DFT results

Q: What does HSE06 give for copper on the silver site (Cu_Ag) in Heusler InAg2Sc (1 out of 16)?
A: The density of states within about 0.4 eV of the Fermi level is 0.310 states/eV per atom.

Task: estimate the r²SCAN result for tin on the gallium site (Sn_Ga) in tetragonal GaIr2Fe4Ge (space group P-4m2, no. 115) (1 out of 4).
Answer: density of states within about 0.4 eV of the Fermi level 0.534 states/eV per atom, spin polarisation near the Fermi level -27.01 %, net spin moment of the cell 44.76 μB and largest spin moment on one atom 3.029 μB